Computed values

orthorhombic Y₃NbO₇ [Cmcm] by MACE-MPA-0+D3(BJ) (machine-learned potential) → lowest zone-centre optic mode frequency (negative when imaginary) -92.58 cm^-1
monoclinic ordered In₀.₆₂₅Ga₀.₃₇₅Te [C2], shear strain of +0.75% between the [100] and [010] directions by HSE06 hybrid DFT → calculated smallest valence-to-conduction band gap at the same k-point 0.900 eV